Calculations on O on the N site (next to 3 In and 3 Sc) in YScInN3 (yttrium scandium indium nitride) (P-3m1) (1 out of 18) with PBEsol yield a calculated largest eigenvalue gap in the neighborhood of the Fermi level of 1.052 eV and a calculated HOMO-LUMO gap of 0.000 eV.
With RPBE, we obtain for a neutral H interstitial in CaGa2P2 (P63/mmc) (30-atom cell) a calculated largest eigenvalue gap in the neighborhood of the Fermi level of 0.316 eV and a calculated HOMO-LUMO gap of 0.000 eV.
Calculations on Sc3InN4 (scandium indium nitride) (R-3m) with PBE0 yield a calculated largest eigenvalue gap in the neighborhood of the Fermi level of 2.415 eV and a calculated HOMO-LUMO gap of 2.415 eV.
Calculations on NaHS (P21/m) with LDA yield a calculated largest eigenvalue gap in the neighborhood of the Fermi level of 2.989 eV and a calculated HOMO-LUMO gap of 2.989 eV.
Experimentally, undoped AlP (zincblende, F-43m) has a band gap of 2.45 eV (298 K, indirect). Calculations on Si on the P site in AlP (aluminum phosphide) (I-4m2) ((001)-oriented, in-plane biaxial strain of -0.8%, 1 of 27 sites doped) with PBE0 yield a calculated largest eigenvalue gap in the neighborhood of the Fermi level of 1.293 eV, a calculated HOMO-LUMO gap of 0.925 eV, a net spin magnetic moment per cell of 1 μB and a highest spin magnetic moment among all atomic sites of 0.158 μB.
With rSCAN, we obtain for a neutral Al-on-Ga antisite (site 1 of 2) in GaAlN2 (P3m1) (32-atom cell) a calculated largest eigenvalue gap in the neighborhood of the Fermi level of 3.353 eV and a calculated HOMO-LUMO gap of 3.353 eV.
Calculations on In2SeS (R3m) with PBE+D3(BJ) yield a calculated largest eigenvalue gap in the neighborhood of the Fermi level of 0.542 eV and a calculated HOMO-LUMO gap of 0.542 eV.
With HSE06@PBE, we obtain for W2Mo2Se7Te (Cm) a calculated largest eigenvalue gap in the neighborhood of the Fermi level of 1.298 eV and a calculated HOMO-LUMO gap of 1.298 eV.
With HSE03, we obtain for La substituting for Sc in double perovskite Cs2NaScCl6 (Fm-3m) (1 in 4) a calculated largest eigenvalue gap in the neighborhood of the Fermi level of 5.376 eV and a calculated HOMO-LUMO gap of 5.376 eV.
Experimentally, undoped LiTaO3 (R3c) has a band gap of 4.7 eV. With PBEsol, we obtain for neutral H in an interstitial position in LiNbO3-type LiTaO3 (40-atom host supercell) a calculated largest eigenvalue gap in the neighborhood of the Fermi level of 3.434 eV and a calculated HOMO-LUMO gap of 0.000 eV.
With HSEsol, we obtain for Ag substituting for Cr in a sheet of CrSiTe3 (1 in 6) a calculated largest eigenvalue gap in the neighborhood of the Fermi level of 0.549 eV, a net spin magnetic moment per cell of 13 μB and a highest spin magnetic moment among all atomic sites of 3.454 μB.
In experiments on undoped Ga0.5In0.5P (alloy, F-43m), the band gap is 1.85 eV (direct). Calculations on a neutral P vacancy defect (next to 3 Ga and 1 In) in InGaP2 (indium gallium phosphide) (P3m1) (36-atom host supercell) with PBEsol yield a calculated largest eigenvalue gap in the neighborhood of the Fermi level of 0.245 eV and a calculated HOMO-LUMO gap of 0.000 eV.
Calculations on a neutral O vacancy defect (site 4 of 4) in NaInW2O8 (sodium indium tungsten oxide) (P2) (24-atom host supercell) with HSE06+D3(BJ)-ATM yield a calculated largest eigenvalue gap in the neighborhood of the Fermi level of 3.001 eV and a calculated HOMO-LUMO gap of 3.001 eV.
Calculations on a neutral I-on-Ge antisite in GeBrI (P3m1) (27-atom cell) with r²SCAN yield a calculated largest eigenvalue gap in the neighborhood of the Fermi level of 1.252 eV and a calculated HOMO-LUMO gap of 0.000 eV.
With rSCAN, we obtain for HfZrS4 (P-3m1) a calculated largest eigenvalue gap in the neighborhood of the Fermi level of 1.177 eV and a calculated HOMO-LUMO gap of 1.177 eV.
Calculations on Sn3Ge3N8 (R3) with RPBE yield a calculated largest eigenvalue gap in the neighborhood of the Fermi level of 0.515 eV and a calculated HOMO-LUMO gap of 0.515 eV.
With r2SCAN+D3(BJ), we obtain for Nb substituting for Zr in ZrTiS4 (P-3m1) (1 in 4) a calculated largest eigenvalue gap in the neighborhood of the Fermi level of 0.210 eV and a calculated HOMO-LUMO gap of 0.000 eV.
Calculations on Ti on the Y site in NaYF4 (sodium yttrium fluoride) (R-3m) (1 out of 4) with HSEsol yield a calculated largest eigenvalue gap in the neighborhood of the Fermi level of 3.890 eV, a calculated HOMO-LUMO gap of 2.454 eV, a net spin magnetic moment per cell of 1 μB and a highest spin magnetic moment among all atomic sites of 0.914 μB.
Calculations on Ga5Al2As7 (gallium aluminum arsenide) (Cm) with r²SCAN yield a calculated largest eigenvalue gap in the neighborhood of the Fermi level of 1.121 eV and a calculated HOMO-LUMO gap of 1.121 eV.
With r²SCAN, we obtain for Li on the Na site (site 3 of 3) in Na5Cl4Br (C2/m) (1 out of 15) a calculated largest eigenvalue gap in the neighborhood of the Fermi level of 5.139 eV and a calculated HOMO-LUMO gap of 5.139 eV.
Calculations on a neutral Te vacancy defect (site 1 of 3) in a sheet of Sb4SeTe5 (20-atom host supercell) with r2SCAN+D4 yield a calculated largest eigenvalue gap in the neighborhood of the Fermi level of 0.442 eV and a calculated HOMO-LUMO gap of 0.442 eV.
Experimentally, undoped Na0.5Bi0.5TiO3 (alloy, R3c) has an optical gap of 3.03 eV (ceramic, direct-gap Tauc plot, UV-visible Tauc plot). With HSE06+D3(BJ)-ATM, we obtain for F on the O site (3-fold site) in NaBiTi2O6 (sodium bismuth titanium oxide) (C2/m) (1 out of 18) a calculated largest eigenvalue gap in the neighborhood of the Fermi level of 2.872 eV, a calculated HOMO-LUMO gap of 1.157 eV, a net spin magnetic moment per cell of 1 μB and a highest spin magnetic moment among all atomic sites of 0.128 μB.
Experimentally, undoped SiC (24R, R3m) has a band gap of 2.73 eV (indirect, exciton energy gap, free-exciton binding energy not added, low temperature, optical absorption and luminescence). With PBEsol, we obtain for N on the C site (site 5 of 8) in 24R-SiC (with 4.17% nitrogen) a calculated largest eigenvalue gap in the neighborhood of the Fermi level of 1.459 eV and a calculated HOMO-LUMO gap of 0.000 eV.
Experimentally, undoped NaF (NaCl structure, Fm-3m) has a band gap of 11.6 eV. With HSE06@PBE, we obtain for Ag on the Na site in rock-salt NaF (1 out of 16) a calculated largest eigenvalue gap in the neighborhood of the Fermi level of 5.266 eV and a calculated HOMO-LUMO gap of 5.266 eV.